Compound & Case & Method & Remark & Result \\
\hline
C at the Mo(110)/N-terminated wurtzite AlN(000$\bar{1}$) coincidence interface & one solute atom per 0.84 nm², with AlN strained 1.4% and -0.6% to fit a 6:5 surface-cell match at 19.5° rotation & r2SCAN meta-GGA & not checked against measurements; an idealized interface, with no sites tried inside the AlN; includes a transfer of charge that parted faces wouldn't have & free-surface segregation energy from an interstitial site in bulk Mo (negative if bound) (solute on the AlN fracture surface) -2.77 eV \\
H at the coincidence interface of Mo(001) with TiN(001) & one solute atom per 0.79 nm², matched at 8:9 surface cells, rotated by 45°, TiN strained by -0.7% and -0.7% & r2SCAN meta-GGA & not checked against measurements; an idealized interface, with no sites tried inside the TiN & free-surface segregation energy from an interstitial site in bulk Mo (negative if bound) (solute on the Mo fracture surface) -1.37 eV \\
C at the Σ11 (113)[1-10] symmetric tilt grain boundary in bcc Mo & one solute atom per 0.99 nm² & r2SCAN meta-GGA & not checked against measurements & free-surface segregation energy from an interstitial site in bulk Mo (negative if bound) (solute left where the cleavage finds it) -2.20 eV \\
C at the coincidence interface of Mo(110) with β-Si3N4(0001) & one solute atom per 1.05 nm², matched at 15:2 surface cells, rotated by 19.5°, Si3N4 strained by 3.6% and 1.5% & r2SCAN meta-GGA & not checked against measurements; an idealized interface, with no sites tried inside the Si3N4; the fracture surfaces are metastable; includes a transfer of charge that parted faces wouldn't have & free-surface segregation energy from an interstitial site in bulk Mo (negative if bound) (solute on the Si3N4 fracture surface) 0.67 eV \\
C segregated to the coincidence interface between Mo(110) and body-centered cubic Ta(110) & one solute atom per 0.63 nm², with Ta strained 1.1% and 1.1% to fit a 9:8 surface-cell match at 19.5° rotation & r2SCAN meta-GGA & not checked against measurements; an idealized interface, with no sites tried inside the Ta; an atom of the conductor has entered the other material & free-surface segregation energy from an interstitial site in bulk Mo (negative if bound) (solute on the Ta fracture surface) -2.90 eV \\
B at the coincidence interface of Mo(110) with Ru(0001) & one solute atom per 1.05 nm², matched at 15:16 surface cells, rotated by 24.7°, Ru strained by 3% and 0.9% & r2SCAN meta-GGA & not checked against measurements; an idealized interface, with no sites tried inside the Ru & free-surface segregation energy from an interstitial site in bulk Mo (negative if bound) (solute on the Ru fracture surface) -2.10 eV \\